When ZrCp(NMe2)3 adsorbed on Si0.5Ge0.5(100)-(2×1), with one H on each dimer atom (coverage 0.82 per nm², intact) is calculated with RPBE-D3//r2SCAN+rVV10 (remark: not checked against measurements; one random arrangement of the alloy), the adsorption energy, negative when adsorption is favourable is -0.64 eV.
When Sr-doped, O-deficient tetragonal HfO2 (P42/nmc) with Sr on 3.12% of cation sites and compensating vacancies on 1.56% of O sites (in-plane cell vectors of the polar phase's (111) plane scaled by +1% biaxial strain, own orientation of lowest energy, one special quasi-random Hf31SrO63 cell) is calculated with PBEsol (remark: not checked against measurements; the tetragonal cell is distorted, and is tetragonal only on average), the smallest pseudocubic lattice constant is 5.090 Å, the intermediate pseudocubic lattice parameter is 5.102 Å and the largest pseudocubic lattice parameter is 5.161 Å.